DFT results

Ag on Ru's site in amorphous Ru50Ti50, mean over sites by DFT (r2SCAN) (remark: not checked against measurements; a learned potential made the glass; only 2 sites gave a value; sites were chosen for an easy hop of the host's atom) -> barrier to hop into a neighbouring Ru vacancy 0.39 eV